DD-PBE0 + transition-state theory with r2SCAN prefactors predicts that V_O defect in amorphous InGaZnO4 generated with a cooling rate of 270 K/ps (realization no. 8 of the 168-atom cell) (remark: a learned potential made the glass; not checked against measurements; corrected for the glass's own relaxation) has an E_a of defect diffusion in charge state +2, 100–400 °C of 1.27 eV and a log D_0 (base 10, D_0 in cm²/s) from the Arrhenius relation D = D_0 exp(-E_a/kT), q = +2, 100 to 400 °C of -2.0. HSE06 + transition-state theory with r2SCAN prefactors gives an O vacancy in amorphous In-Ga oxide (In:Ga = 2:1) (180-atom sample no. 1) (remark: a learned potential made the glass; not checked against measurements) an E_a of defect diffusion in charge state +2, 100–400 °C of 1.24 eV and a log D_0 (base 10, D_0 in cm²/s) from the Arrhenius relation D = D_0 exp(-E_a/kT), q = +2, 100 to 400 °C of -0.7. HSE06 (relaxed in HSE06) + transition-state theory with r2SCAN prefactors predicts that oxygen vacancy in amorphous In–Zn–O (In:Zn = 1:3) (realization no. 4 of the 153-atom cell) (remark: a learned potential made the glass; not checked against measurements) has an E_a of defect diffusion in charge state +2, 100–400 °C of 1.10 eV and a log D_0 (base 10, D_0 in cm²/s) from the Arrhenius relation D = D_0 exp(-E_a/kT), q = +2, 100 to 400 °C of -3.0. r2SCAN + transition-state theory predicts that interstitial H in amorphous In-Ga-Zn oxide (In:Ga:Zn = 5:1:3) (168-atom sample no. 2) (remark: a learned potential made the glass; the activation energy is too high, to judge by measurements) has an E_a of defect diffusion in charge state +1, 100–400 °C of 1.63 eV and a log D_0 (base 10, D_0 in cm²/s) from the Arrhenius relation D = D_0 exp(-E_a/kT), q = +1, 100 to 400 °C of -0.3.